a-Si3N4 with 4.3 NH2/nm² and 4.3 NH/nm², ZrCl4 adsorbed, 1.16 nm² periodic slab, gas held at 10 Pa | transition-state theory on ωB97M-V//r²SCAN+rVV10 (remark: not checked against measurements; one patch of a glass that a learned potential made; the slab has a lower form) | log10 of the equilibrium fractional coverage by the intact molecule, ignoring reactions (250 °C) 0.0
α-quartz SiO2 [P3221], As replacing Si adjacent to the O self-interstitial, charge 0, spin 1/2, about C1 symmetry, nucleus: Si with 4 O at 1.61 Å, 3.25 Å from the atom with the most spin | HSE06 | net spin on the atom (in its Voronoi cell) 0.000 electrons
RhF3 adsorbed on Si-terminated MnP-type RhSi(011) (axes b < a < c) | detailed balance with unit sticking on rev-vdW-DF2 (remark: this method missed its lab check on binding energies) | log10 of the desorption rate constant in s⁻¹ (200 °C) -36.5 | log10 of the desorption rate constant in s⁻¹ (300 °C) -27.0 | log10 of the desorption rate constant in s⁻¹ (400 °C) -20.4
the second intermediate in the aqueous cleavage of the Si-N bond of Si(NH2)2(OH)-NHSiH3 (a cluster model of silicon nitride) by water (helped by HF), 3 further explicit waters, etchant at 1 mol/L, associative path; at this point: adduct | ωB97M-V/SMD//B3LYP-D4 | Si-N Wiberg bond order (bond to the leaving group) 0.75 | intrinsic atomic orbital charge on the central Si 1.77 e | intrinsic atomic orbital charge on the leaving N -1.19 e